orthorhombic VFeCoAg (Pmmm) was studied in PBEsol+DMFT, where its maximum long-time d-shell magnetic moment in the paramagnetic phase equals 0.988 μB, its instantaneous d-shell moment (maximum over sites) equals 2.045 μB and its quasiparticle mass enhancement 1/Z equals 2.148.
V2SSe3 (Pmn21) (on the lattice of Sn2SSe3) was studied in PBEsol+DMFT, where its maximum long-time d-shell magnetic moment in the paramagnetic phase equals 1.611 μB, its instantaneous d-shell moment (maximum over sites) equals 2.237 μB and its quasiparticle mass enhancement 1/Z equals 3.030.